DFT results

formula  system  method  remark  result
amorphous HfO2 with 6.7 OH per 100 Å² of surface  (cyclopentadienyl)trimethoxohafnium adsorbed on a full inhibitor layer of aniline (bound by aniline + OH* → C6H6N* + H2O; 4.2 per nm²), surface cell area 1.19 nm², p = 10 Pa  transition-state theory on r2SCAN+rVV10  not checked against measurements; one patch of a glass that a learned potential made; with estimated vibrations  log₁₀ of the equilibrium fractional surface coverage of the undissociated molecule at 250 °C, reactions excluded -8.3
bare TiN(100)  reaction Ru(tmm)(CO)3 → Ru(tmm)(CO)2* + CO* (Ru(tmm)(CO)3 = tricarbonyl(trimethylenemethane)ruthenium) at a full inhibitor layer of diethyl disulfide (bound by Et2S2 → 2 C2H5S*; 2.8 per nm²), 1.78 nm² cell  optB88-vdW//r2SCAN+rVV10  not checked against measurements; its electronic state is in doubt  surface reaction barrier starting from the adsorbed state 2.38 eV
bare W(110)  tetrakis(dimethylamido)hafnium adsorbed on a full inhibitor layer of aniline (bound by aniline → C6H6N* + ½ H2; 2.7 per nm²), less one molecule per cell,, 1.48 nm² cell  transition-state theory on r2SCAN+rVV10  not checked against measurements; with estimated vibrations  Arrhenius parameter E_a of molecular desorption at 250 °C 0.96 eV; log10 of the frequency factor for molecular desorption in s⁻¹ at 250 °C 19.1; log10(k_des/s⁻¹) for molecular desorption at 150 °C 7.6; log10(k_des/s⁻¹) for molecular desorption at 250 °C 9.8; log10(k_des/s⁻¹) for molecular desorption at 350 °C 11.3
amorphous SiO2 with 4.1 OH per nm²  reaction O-[C10H23Si]* + HfCp(NMe2)3 → O-Hf(C5H5)(NMe2)2* + [C10H23Si]NMe2 (HfCp(NMe2)3 = (cyclopentadienyl)tris(dimethylamido)hafnium) at a full inhibitor layer of (dimethylamino)dimethyl(octyl)silane (bound by SiMe2(nOct)(NMe2) + H* → SiC10H23* + C2H7N; 2.8 per nm²), 1.45 nm² cell, gas at 10 Pa  transition-state theory on rev-vdW-DF2//r2SCAN+rVV10  not checked against measurements; a higher saddle may lie on the way; an unconfirmed saddle; one patch of a glass that a learned potential made; the slab has a lower form; with estimated vibrations  Arrhenius activation energy of the surface reaction starting from the adsorbed state at 250 °C 3.96 eV; log10(k/s⁻¹) from the adsorbed state at 250 °C -27.9; log10 of the reactive sticking probability at 250 °C -38.5